DFT results

compound & space group & case & functional & remark & electron effective mass [m₀] \\
\hline
monoclinic Ga5P3As2 & C2, No. 5 & -3% equibiaxial strain in (010) & DFT-LDA & doubtful & 0.29 \\